| compound | space group | system | theory | remark | result |
|---|---|---|---|---|---|
| hydroxylated monoclinic HfO₂(-111) surface with terminal and bridging OH densities of 2.3 and 2.3 nm⁻², respectively | - | reaction O-H* + MoCl5 → O-MoCl4* + HCl (first ligand exchange), 1.31 nm² cell | r2SCAN+rVV10 | not checked against measurements; other bonds change too | E_ads before reaction (negative = bound) -3.06 eV |
| amorphous In-Ga-Zn oxide (In:Ga:Zn = 2:1:1) | - | O atom (bonded to 2 In, 1 Ga and 1 Zn; 3.30 Å from the defect) at an O vacancy holding two H (charge 0; as two H on metals; the missing O was bonded to 1 In, 2 Ga and 1 Zn; nearest metals Ga at 1.7 Å, Zn at 1.8 Å, In at 2.2 Å, Ga at 3.1 Å and In at 3.7 Å) | r²SCAN | not checked against measurements; a learned potential made the glass; with the core hole its sign may differ | O 1s XPS binding energy shift (initial-state approximation) referenced to the mean of all O sites in the defect-free film 0.11 eV; O 1s binding energy shift without final-state effects, relative to the same atom in the absence of the defect -0.39 eV |
| bare monoclinic-phase ZrO₂ (-111) substrate | - | surface Zr atom (bonded to 6 O, and to C of the adsorbate; 0.9 Å below the adsorbate-free surface's top heavy atom) beside intact adsorbed AlMe2Cl, coverage 0.75 per nm² | r2SCAN ΔSCF on r2SCAN+rVV10 geometries | its lab check passed, but had no case like this; its calibration, in a metal, may not carry over; less sure for a transition metal in a compound | Zr 3d5/2 core-level binding energy (CLBE, from the surface's pre-adsorption vacuum level, aligned to one measured peak) 186.88 eV |
| aqueous oxidation of the Ge-Si bond in GeH(SiH₃)₂-SiH₃, a cluster model of SiGe, by peracetic acid with HF | - | 3 further explicit waters, etchant at 1 mol/L, its parts already together, one-step oxidation | r2SCAN-D4/SMD//B3LYP-D4 | this method missed its lab check | Gibbs free energy of the reactant complex relative to the separated reactants at 25 °C 27.7 kJ mol⁻¹; ΔG‡ relative to separated reactants for Ge-O bond formation, Si-O bond formation, Ge-Si bond breaking, O-O bond breaking and 4 H transfers, 25 °C 79.2 kJ mol⁻¹; ΔGPC relative to isolated reactants (T = 25 °C) -380.4 kJ mol⁻¹ |
| AlAs (aluminum arsenide) | - | Hᵢ, net spin 0 μB at charge +1 and 1 μB at charge 0 | r²SCAN | one charge is never the lowest (negative U) | ΔQ in the one-dimensional configuration coordinate diagram (+1/0) 5.09 amu^½ Å; maximum ionic displacement between the +1 and 0 charge states 1.73 Å |
| Si(110), with one H on each top Si atom | - | etch step (*Si)(*SiH)SiI2 + HI(g) → (*Si)SiI3 + *SiH2 (HI breaking the Si-Si chain bond; once the site has reacted with 1 HI), 1.25 nm² cell | r2SCAN+rVV10 | - | zero-point energy term in the adsorption energy of the pre-reaction complex 0.02 eV |
| SiC (silicon carbide) | F-43m | interstitial copper at an intrinsic stacking fault on the (111) plane, charge +1 | r2SCAN (VASP) | not checked against measurements; uncertain by about 0.01 eV from the potential step across the fault | minimum segregation energy over sites in the planar fault, for the side of the polar fault on which the defect has the lower energy, negative if bound to the fault 0.384 eV; dopant segregation energy at the most favorable site near the fault, taken from the side of the polar fault with the lower dopant energy, negative values meaning segregation is favored 0.018 eV |
| amorphous WO3 | - | reaction W-O + HCl → W-Cl + H-O of one molecule with one W-O bond, at one 1.69 Å bond picked as typical, with the attacked W bonded to 5 O, and the leaving O to 1 W, before the molecule comes | r2SCAN+rVV10 | a learned potential made the glass; its cells are open ones, with large voids | net charge on the attacked W by Bader partitioning 2.98 e; partial charge (Bader) on the leaving O -0.78 e |
| a single Pt adatom at a B step (with a triangular microfacet) of Pd(111) | - | - | GGA-PBEsol | the same calculation in r2SCAN+rVV10 missed its lab check on barriers; the adatom is metastable, as it's lower once it enters or rearranges the surface; the program warned about an electronic state | activation energy for adatom hopping on the upper terrace 0.150 eV; hopping activation energy along the base of the step 0.712 eV; step-descent barrier by hopping, from the upper step edge 0.844 eV; ES barrier for descent by hopping, E_saddle(step) − E_saddle(terrace) 0.630 eV; step-descent barrier by exchange, from the upper step edge 0.218 eV; additional step-edge barrier for exchange descent, taken as descent saddle energy minus terrace saddle energy 0.004 eV |
| β-silicon nitride | P6₃/m | Al_Si-O_N complex, on the N site with 3 Si neighbours at a mean 1.73 Å, net spin 0 μB at charge 0 and 1 μB at charge -1 | HSE | one charge is never the lowest (negative U); such energies were too low in their lab check | vertical photoionization energy for electron emission from charge state -1 3.90 eV; vertical transition energy for radiative hole capture, initial charge state -1 1.87 eV |
| AlN (aluminum nitride) | - | Au_Al, net spin 3 μB at charge +1 and 2 μB at charge 0 | HISS + one-dimensional multiphonon theory with HSE06 coupling | other routes probably dominate; depends on where the coupling is taken; such values missed their lab check badly, and real capture can be far faster | direct MPE hole capture cross section at 300 K (initial charge 0) 5.8e-20 cm² |
| neutral aqueous hydrolysis of InF₂(H₂O)–NHIn(OH)₂(H₂O) (a cluster mimicking InN) at the In–N bond | - | 3 further explicit waters, in pure water, hydrolysis | PBE0-D3(BJ)/SMD//B3LYP-D4 | this method missed its lab check; the metal has fewer neighbors than in many solids, so may react far more easily than its film; the metal may hold too few waters; ωB97M-V's barriers on metals are below measured ones; forms with a further bridge, which can be much lower, were left out | Gibbs free energy of activation ΔG‡ at 25 °C for the greatest climb from the reactants or any previously reached minimum 62.5 kJ mol⁻¹; per-bond log10 TST rate (rate in s⁻¹) in water alone at T = 25 °C 1.8 |
| rutile (titanium dioxide) | - | Os_Ti, charge +2, spin 1, about C2h symmetry | HSE | - | total oxygen spin population 0.59 electrons; total osmium spin population 1.33 electrons; total titanium spin population 0.08 electrons |
| an O vacancy with added 2 F near the interface of amorphous HfO2 on amorphous InGaZnO4 | - | 5.7 Å into the amorphous HfO2 from interface 1 | HSE | one site in one model; a lower structure may be missing; not checked against measurements | passivation energy with respect to molecular F₂ for EF at midgap of amorphous InGaZnO₄ (exothermic < 0) -4.30 eV; passivation energy by reaction with 2 HF molecules and release of H₂, negative if exothermic, Fermi level at midgap of amorphous InGaZnO₄ 1.51 eV |
| BAs (F-43m) at a substitutional Zn doping level of 5.7×10²⁰ cm⁻³ (B-site dopant fraction x = 1.56%) | - | periodic array of neutral dopants, at the undoped r2SCAN lattice, no spin-orbit coupling | HSE06 on r2SCAN geometries | not checked against measurements | height of the valence-band maximum (VBM) above the Fermi energy 0.231 eV; height of the conduction-band minimum (CBM) above the Fermi energy 1.894 eV |
| Sn-N scission by OH⁻ at an oxidized Sn nitride surface (aqueous, cluster model SnF₃-NHSn(OH)₃) | - | 3 further explicit waters, etchant at 1 mol/L, hydrolysis | ωB97M-V/SMD//B3LYP-D4 | this method missed its lab check; no saddle was found, so a constrained structure stands in for it; includes the metal's uptake of water; the metal may hold too few waters; forms with a further bridge, which can be much lower, were left out | electronic barrier to Sn–N bond scission measured from the separated reactants -253.9 kJ mol⁻¹ |
| La-decorated O vacancy (2 La for 2 adjacent Hf) near the interface of m-HfO₂(001) on a-SiO₂ | - | 0.2 Å into the monoclinic HfO2 from interface 1 | HSE | one site in one model; one charge is only metastable; the defect moves or rebonds away from this site; this method missed its lab check | trap level Et(0/-1) above EV of monoclinic HfO₂ 5.83 eV |
| Ge(100)-(2×1) surface with every surface dimer terminated by one H per atom | - | etch step (*Ge)2GeI2 + I(g) → (*Ge)GeI3 + *Ge• (I• breaking the Ge-Ge back bond; once the site has reacted with 1 HI), 1.28 nm² cell | HSE06-D3(BJ)//r2SCAN+rVV10 | this method missed its lab check on barriers; a structure isn't fully relaxed; its electronic state is in doubt; semilocal DFT tends to lower or remove radicals' barriers; the saddle may be that of another motion; without the halogen atom's spin-orbit coupling | transition-state energy relative to the separated reactants -0.61 eV |
| zinc-blende GaP | F-43m | Li on Ga's site, charge -1, spin 1/2, about C3v symmetry, nucleus: P with 3 Ga at 2.31 to 2.33 Å and 1 Li at 2.33 Å, 3.94 Å from the atom with the most spin, mean of 3 alike | r2SCAN on HSE06 geometries | - | Voronoi atomic spin population ρ 0.036 electrons |
| ordered Mg₀.₇₅Cd₀.₂₅Te | P-43m | Fe_Mg, an ordered alloy | HSE | spin-orbit coupling matters here, and is left out; less sure for a partly filled d or f shell; the host's gap may be too narrow; this method missed its lab check | (+/0) CTL above the VBM 0.27 eV; (+/0) CTL below the CBM 2.49 eV; (0/-) CTL above the VBM 2.54 eV; (0/-) CTL below the CBM 0.21 eV |
| WC | P-6m2 | free-standing 3.03 nm thick (10-10) film, 24 atomic layers, unlike faces with the top one C-terminated | RPBE on rescaled r2SCAN geometries | functionals differ widely on its moments | largest atomic moment, m_max 0.07 Bohr magnetons; lowest signed atom-resolved magnetic moment (positive along the largest moment) 0.00 Bohr magnetons; Σμ_i over all atoms in the 24-atom cell 0.08 Bohr magnetons |
| amorphous oxide with a metal composition of In:Ga:Zn = 1:4:1 | - | O atom (bonded to 2 Ga and 1 Zn at 1.82 to 2.00 Å), defect-free, quenched sample 5 | r2SCAN with semicore states | such values missed their lab check; a learned potential made the glass | ¹⁷O quadrupolar coupling constant C_Q 5.84 MHz |
| the gas-phase protolysis HfF4 + HBr → HfBrF3 + HF | - | - | PBE0-D3(BJ)//ωB97X-D3(BJ) | the same calculation in ωB97M-V missed its lab check on activation energies; the saddle lies below the separated products | enthalpy of activation at 298 K (singlet pathway, from separated reactants) 6.6 kJ mol⁻¹ |
| C on Ga's site with added H near the interface of Al2O3 on GaN(0001) | - | 3.3 Å into the GaN from interface 1, the Ga face, (0001), of GaN against Al2O3 | HSE | one site in one model; the passivant doesn't stay bonded at the defect; not checked against measurements | energy gained by moving H from an interstitial site 5.1 Å into GaN to the bound site, EF at the gap centre of GaN 1.80 eV |
| SiH₂SiH₂ adsorbed on Ni-terminated δ-Ni₂Si(100) (axes b < a < c) precovered with 2.9 PF₃ per nm² | - | 1.05 nm² cell | rev-vdW-DF2 | the layer rearranges into a higher form than its reference, and a lower one may exist | Bader net charge Q_ads 0.29 e; ΔΦ_ads -0.16 eV; highest harmonic vibrational frequency of the adsorbate 2108 1/cm |
| orthorhombic Pmc2₁ MgZnO₂ with Hf at 2.6×10²¹ cm⁻³ on 12.5% of Zn sites | - | ordered alloy, periodic array of neutral dopants, at the undoped r2SCAN lattice, no spin-orbit coupling | TASK on r2SCAN geometries | not checked against measurements; the host is distorted throughout the cell | computed energy gap between the highest occupied and lowest unoccupied bands of the doped cell on the k-point mesh 2.149 eV |
| wurtzite GaN | P63mc | Sc on Ga's site next to interstitial Li, charge +1, atom: Sc with 4 N at 2.05 to 2.08 Å, part of the defect | HSE06 ΔSCF on r2SCAN geometries | such values missed their lab check, which had only other elements | Sc 2p BE shift referenced to the scandium-on-gallium defect with charge 0 0.46 eV |
| Al₂O₃(1-102) (α phase, hydroxylated, terminal OH: 4.1 nm⁻², bridging OH: 4.1 nm⁻²) | - | Si atom (in C3H9Si; bonded to 3 C, and to O of the surface) of reacted SiMe3Cl (split into C3H9Si (on O) and Cl (on Al)), coverage 0.82 per nm² | HSE06 ΔSCF on r2SCAN+rVV10 geometries | not checked against measurements; other products may be lower | Si 2p3/2 core-electron binding energy shift (ΔCEBE) from the Si site with 3 C and one Cl as bonded neighbours in an isolated SiMe3Cl molecule -0.60 eV |
| substrate-free film of 6 cation layers cut parallel to (10-10) from a wurtzite-type GaN crystal (P63mc) | - | 2×1 cell, bare, doped with 1 Sc for Ga per 33 Å² cell, dopants in the second cation layer | r2SCAN+rVV10 | this method missed its lab check | ΔE_seg from the slab center, negative if favorable -0.038 eV per Sc |
| amorphous gallium zinc oxide with an atomic Ga:Zn ratio of 1:2 | - | O atom (neighbours Zn at 1.91 Å (which has 4 O), Zn at 1.94 Å (4 O), Zn at 1.96 Å (4 O), Ga at 2.05 Å (4 O)), defect-free, quenched sample 7 | r2SCAN ΔSCF | not checked against measurements; a learned potential made the glass | ΔBE(O 1s) relative to the O mean in the defect-free film 0.33 eV |
| Si₂CN₄ (silicon carbodiimide nitride) | Aea2 | Ptᵢ | HSE | a lower state may be missing; a charge may not be stable; a further charge may be stable; the carriers may be the host's own; this method missed its lab check | lowest value of q among the stable charge states -4 e |
| amorphous In-Ga-Zn oxide (In:Ga:Zn = 2:1:2) | - | O atom (bonded to 2 In and 1 Ga at 1.84 to 2.15 Å), defect-free, quenched sample 5 | r2SCAN with semicore states | such values missed their lab check; a learned potential made the glass | ¹⁷O quadrupolar coupling constant C_Q 5.93 MHz |